Fm-3m HfN(100) on a Pnma LaAsTe(001) substrate by r2SCAN+rVV10 → closest atomic contact across the interface 2.88 Å, dipole potential step across the interface -1.50 eV
P63/mmc Be(10-11) on a P-4m2 InGaP2(100) [zincblende (110)] substrate, coincidence cell 3 by r2SCAN+rVV10 → closest atomic contact across the interface 2.17 Å, dipole potential step across the interface 0.698 eV
Fm-3m NdTe(100) on a Fm-3m CaO(100) substrate by r2SCAN+rVV10 → closest atomic contact across the interface 2.37 Å, dipole potential step across the interface 1.77 eV
Fm-3m Ag(111) on a P43212 SiO2(100) substrate by r2SCAN+rVV10 → closest atomic contact across the interface 2.24 Å